{"compound": "hexagonal B2 Zr1", "space_group": "P6/mmm", "system": "vacancy-assisted silicon migration, Zr-substitutional, in a pair with V_Zr, rich limits at Δμi = 0 or zero vacancy formation energy, whichever is reached first, without other compounds", "method": "optB86b-vdW on r2SCAN geometries", "remark": "the same calculation in r2SCAN missed its lab check; may not be converged with the cell's size; diffusion in real samples may be far faster", "activation energy of diffusion with equilibrium vacancies (Zr-rich) [eV]": 8.82, "activation energy of diffusion with equilibrium vacancies (B-rich) [eV]": 5.66}
{"compound": "ZrSiO4", "space_group": "I41/amd", "system": "interstitial Pt", "method": "DD-RSH-CAM", "distance from the Pt atom to its nearest neighbour, Si (charge -3) [Å]": 2.22}
{"compound": "the gas-phase ligand exchange RuHF4 + BH3 → RuH2F3 + BH2F", "method": "transition-state theory with Eckart tunneling on ωB97M-V//ωB97X-D3(BJ) (ωB97X-V for some structures)", "remark": "not checked against measurements; in ωB97M-V at 300 °C it's limited by collisions, so only an upper bound; a lower saddle may exist; needs a change of spin, so may be far slower; overstated, as the saddle lies below the reactants; a path in another spin may be far faster", "log10 of the reaction probability per collision (100 °C, quartet path, high-pressure limit)": 0.0, "log10 of the reaction probability per collision (200 °C, quartet path, high-pressure limit)": 0.0, "log10 of the reaction probability per collision (300 °C, quartet path, high-pressure limit)": -0.2, "log10 of the reaction probability per collision (400 °C, quartet path, high-pressure limit)": -0.4}
{"compound": "rock-salt MgO", "system": "nitrogen on the oxygen site paired with lithium on the magnesium site (N(O)–Li(Mg)), charge -1, spin 1/2, about C4v symmetry, nucleus: O with 6 Mg at 2.07 to 2.13 Å, 3.01 Å from the atom with the most spin, mean of 4 alike", "method": "DD-PBE0 on HSE06 geometries", "isotropic ¹⁷O hyperfine coupling a [MHz]": 1.80, "axial ¹⁷O hyperfine coupling b (A∥ = a + 2b) [MHz]": -0.13, "quadrupole coupling eQVzz/h of ¹⁷O [MHz]": 0.34, "net spin on the atom (in its Voronoi cell) [electrons]": -0.002}
{"compound": "N(CH3)2* → CH3NCH2* + H* on O-precovered, Si-terminated Mo3Si(110) (11.8 O/nm²)", "system": "slab cell with a surface area of 1.35 nm²", "method": "r2SCAN+rVV10//rev-vdW-DF2", "remark": "the same calculation in rev-vdW-DF2 missed its lab check on clean surfaces' barriers; the layer has a lower arrangement that the search missed; the surface itself rearranges", "energy of the transition state less that on the clean surface, both relative to the gas [eV]": -0.25}
{"compound": "amorphous mixed oxide of indium, gallium and zinc in the atomic proportions 5:1:3", "system": "In atom (with a share of the trapped electrons; neighbours O at 2.08, 2.10, 2.13 and 2.30 Å; nearest metal In at 2.94 Å; 3.59 Å from the defect) at interstitial H (charge -1; as a hydroxyl; nearest metals Zn at 2.3 Å, Zn at 2.4 Å, In at 2.5 Å, Zn at 2.7 Å and Ga at 2.8 Å)", "method": "r2SCAN", "remark": "such values missed their lab check, which had only other elements; a learned potential made the glass; the structure isn't a minimum in HSE06; it may ionize in a larger cell; metals trap two of the electrons, and in HSE06 such forms are almost never as stable as charge +1; includes a lasting rearrangement of the glass; the sign means little, as η is near 1", "quadrupole coupling C_Q of ¹¹⁵In [MHz]": -77, "field-gradient asymmetry η": 0.72}
{"compound": "Al0.25Ga0.75N capped with Si3N4 on its polar surfaces", "system": "N atom (bonded to 1 N at 1.51 Å and 2 Si at 1.80 to 1.90 Å; 3.1 Å from the defect's centre; 2.2 Å into the amorphous Si3N4 from the interface at the N face (000-1) of Al0.25Ga0.75N) at an N dangling bond (backed by two Ga and one Al) (charge +1; 0.6 Å into the Al0.25Ga0.75N from the interface at the N face (000-1) of Al0.25Ga0.75N) in a stack", "method": "r2SCAN ΔSCF on HSE06 geometries", "remark": "atoms' shifts narrowly missed their lab check; one small model of the interface; the defect has rebonded away from its first site; includes this model's interface dipole", "core-level N 1s binding-energy shift (relative to the mean line inside the Al0.25Ga0.75N without the defect) [eV]": 2.12}
{"compound": "N_Si–H complex near the SiO2/Si(001) interface (model 2)", "system": "at a depth of 8.3 Å in the Si from interface 1", "method": "HSE06", "remark": "one site in one model", "net spin moment (charge state +1) [μB]": 1, "largest Hirshfeld spin of one atom, on Si (charge state +1) [μB]": 0.43}
{"compound": "w-AlN", "system": "zirconium on the aluminum site paired with hafnium on the aluminum site (Zr(Al)–Hf(Al)), charge +1, spin 1/2, about C1 symmetry, nucleus: N with 2 Al at 1.85 to 1.87 Å, 1 Hf at 2.04 Å and 1 Zr at 2.08 Å, 2.08 Å from the atom with the most spin", "method": "DD-PBE0 on HSE06 geometries", "isotropic ¹⁴N hyperfine coupling a [MHz]": -0.42, "axial ¹⁴N hyperfine coupling b (A∥ = a + 2b) [MHz]": 2.53, "quadrupole coupling eQVzz/h of ¹⁴N [MHz]": 0.90, "net spin on the atom (in its Voronoi cell) [electrons]": 0.068}
{"compound": "amorphous gallium zinc oxide with an atomic Ga:Zn ratio of 2:1", "system": "O atom (neighbours Ga at 1.84 Å (which has 4 O), Ga at 1.85 Å (5 O), Zn at 2.09 Å (4 O)), defect-free, melt-quenched sample 4, broadened by 1 eV, energy scale aligned to the experimental peak of ZnO", "method": "LAK with a full core hole on r2SCAN geometries", "remark": "such values missed their lab check; a learned potential made the glass", "onset of the O K-edge absorption (where the cross-section reaches 0.25 Mb) [eV]": 532.42, "centroid of the O K-edge absorption (over 528 to 548 eV) [eV]": 538.70, "peak energy of the O K-edge absorption (1st of 3 peaks) [eV]": 534.8, "peak energy of the O K-edge absorption (2nd of 3 peaks) [eV]": 539.4, "peak energy of the O K-edge absorption (3rd of 3 peaks) [eV]": 545.4}
{"compound": "the reaction 2 Ni(EtCp)2(g) + 3 [Al(CH3)2Cl]2(g) + 5/2 H2(g) → Ni2Al3(s) + 3 Al(CH3)Cl2(g) + 4 cyclo[C(CHCH3)CHCHCHCH](g) + 9 CH4(g)", "method": "rev-vdW-DF2", "remark": "this method missed its lab check, putting depositions too far uphill", "electronic reaction energy [eV]": -1.88, "reaction free energy with each gas at 1 bar (200 °C) [eV]": -7.31, "reaction free energy with each gas at 1 bar (300 °C) [eV]": -8.42, "reaction free energy with each gas at 1 bar (400 °C) [eV]": -9.51}
{"compound": "S2 W1", "system": "recoiling W atom, 2H polytype, 6-fold S-coordinated, 150-atom supercell at 0 K, r2SCAN+rVV10 lattice constants, recoil along [1 -0.71 -0.29 -0.73], 24° from the nearest bond direction, impact parameter 1.0 Å to the S atom 2.2 Å ahead, single trajectory at a 18.8 eV recoil", "method": "PBEsol on r2SCAN geometries", "remark": "not checked against measurements", "potential energy over the perfect crystal's (at the trajectory's highest frame) [eV]": 14.99}